Calculated properties

| crystal | symmetry | case | method | remark | result |
|---|---|---|---|---|---|
| PdSe2 | Pa-3 | +2.4% uniaxial strain along [001] | LDA | - | density of states within about 0.4 eV of the Fermi energy 0.553 states/eV per atom |
| monoclinic Ti₂NbN₃ | C2/m, no. 12 | under +1.2% shear between [010] and [100] | LDA | - | density of states within about 0.4 eV of the Fermi energy 0.419 states/eV per atom; strain energy 0.803 meV per atom; shear stress component 2.308 GPa |
| WFe2Al | I4/mmm | - | LDA (VWN) | - | density of states within about 0.4 eV of the Fermi energy 0.668 states/eV per atom; largest on-site spin moment 0.876 μ_B |
| hexagonal SrLiSn | P6₃/mmc, no. 194 | (0001) in-plane biaxial strain of +1.5%, no out-of-plane cell relaxation | TPSS | doubtful | density of states within about 0.4 eV of the Fermi energy 0.228 states/eV per atom |
| orthorhombic MoW₂S₉ | Cmmm, no. 65 | external pressure of 4 GPa | PBEsol | - | density of states within about 0.4 eV of the Fermi energy 0.588 states/eV per atom |
| cubic MgTi₂O₄ | Fd3̄m, no. 227 | (001)-plane biaxial strain: -2.4% | r2SCAN | - | density of states within about 0.4 eV of the Fermi energy 0.562 states/eV per atom; strain energy 9.358 meV per atom; mean in-plane stress σ∥ (positive = tensile) -5.672 GPa |
| orthorhombic NbMo₃Se₈ | Pmm2, no. 25 | (001)-plane biaxial strain: -0.75% | LAK | doubtful | density of states within about 0.4 eV of the Fermi energy 0.247 states/eV per atom |
| Hf3Co4Ni2Si6 | F222 | +1% biaxial strain in the (001) plane | PBE | - | density of states within about 0.4 eV of the Fermi energy 0.632 states/eV per atom |
| W3MoSi8 | C2/m | at 5 GPa | PBE | - | density of states within about 0.4 eV of the Fermi energy 0.126 states/eV per atom |
| tetragonal ZrTi₃N₄ | I4/mmm, no. 139 | - | LDA | - | density of states within about 0.4 eV of the Fermi energy 0.423 states/eV per atom |
| tetragonal LiZn | I4₁/amd, no. 141 | - | PBEsol | - | density of states within about 0.4 eV of the Fermi energy 0.306 states/eV per atom |
| orthorhombic LiPb | Amm2, no. 38 | - | r2SCAN | - | density of states within about 0.4 eV of the Fermi energy 0.362 states/eV per atom |